r2SCAN+SOC run on Fe2MoAl in Fm-3m, No. 225 finished: MAE/V = -0.034 MJ/m³, magnetocrystalline energy = -0.0056 meV per magnetic atom
r2SCAN+SOC run on V2NiIr9 in P4/mmm, No. 123 finished: MAE/V = 0.091 MJ/m³, magnetocrystalline energy = 0.093 meV per magnetic atom